DFT results

TiNb4 (space group Fmmm) | LDA | volume per atom 16.8 A^3/atom
V10CuAg (space group No. 12) | HSE12 | volume per atom 13.3 A^3/atom
Al4AsSb3 (space group No. 25) | optB88-vdW | volume per atom 28.3 A^3/atom
MgTi5 (space group P-6m2), at 5 GPa | MS-PBEl | volume per atom 17.3 A^3/atom
AlTlSb2 (space group No. 122) | PBEsol | volume per atom 32.6 A^3/atom
LaThSe4Cl4 (space group No. 5) | rVV10 | volume per atom 29.6 A^3/atom
Mg3Cd3Se2Te4 (space group P3m1), -0.5% biaxial strain in the (0001) plane | LDA | volume per atom 30.8 A^3/atom
BiAlO3 (space group No. 99) | HSE06 | volume per atom 11.8 A^3/atom